Simulation summary

We ran HISS on orthorhombic Rh3Zn in Pmmm, orthorhombic and found that its mean atomic volume is 13.5 Å³/atom. We ran PBEsol on CaLa2SnO in P4/mmm and found that its C33 is 104.4 GPa, its C44 is 46.54 GPa, its ħω_p (directional average) is 3.849 eV, its basal-plane Drude plasma energy ħω_p is 3.835 eV, its intraband plasma frequency ωp (E ∥ c) is 3.877 eV and its orientationally averaged ρλ figure of merit is 14.02 10⁻¹⁶ Ω m².